Computed values

rev-vdW-DF2 run on SiCl3N(CH3)2 on a ScSi(010) surface terminated by both Sc and Si atoms (indexed with c < a < b) (remark: some starts fell apart, so it may be short-lived) finished: shortest Cl-Sc distance (adsorbate Cl, surface Sc) = 2.73 Å, r(C–N) within the adsorbate = 1.46 Å, r(N–Si) within the adsorbate = 1.70 Å, maximum Si–Cl bond distance in the adsorbate = 2.12 Å